Simulation summary

rock-salt HfC in Fm-3m / rev-vdW-DF2 / volume per atom 12.4 Å3/atom